Simulation summary

[PBEsol] CdZnS2 in No. 160, neutral S monovacancy (next to 1 Cd and 3 Zn), relative to the pure elements, supercell of 28 atoms: E_f = 3.3 eV
[LDA] In2Al2N3As (010) surface in No. 8, 5.3 Å thick film (remark: doubtful: it includes the strain energy of another functional's geometry): E_surf = 1.2 J/m²